First-principles data

At the PBEsol level, La2IrIn8 [P4/mmm] shows a density of states within about 0.4 eV of the Fermi level of 0.401 states/eV per atom.
According to PBE, ReSSe [#187] (in the WSSe lattice) has a density of states within about 0.2 eV of the Fermi level of 0.879 states/eV per atom, a spin polarisation near the Fermi level of 3.99 % and a largest spin moment on one atom of 0.110 μB.
At the PBE+rVV10L level, SnTaS3Se [#156] (remark: doubtful: it includes the strain energy of another functional's geometry) shows a formation energy of -0.67 eV per atom.
According to LDA, FeLuTe3 [#221] has a density of states within about 0.2 eV of the Fermi level of 1.355 states/eV per atom, a spin polarisation near the Fermi level of -42.57 % and a largest spin moment on one atom of 1.414 μB.
At the PBEsol level, orthorhombic SnWO4 (-1% biaxial strain parallel to (100)) shows a longest distance from Sn to its first shell of neighbours of 2.354 Å and a strain normal to the (100) plane of 0.597 %.
According to LDA, ZnPdMg4 [#12] has a density of states within about 0.2 eV of the Fermi level of 0.283 states/eV per atom.
At the PBEsol level, NbLuO4 [#65] (pressurized to 1.5 GPa) shows a volume of 12.4 Å³ per atom.
According to GFN1-xTB (tight binding), PbGe5C2 [#156] (remark: without LO-TO splitting) has a highest zone-center phonon frequency of 661 cm⁻¹.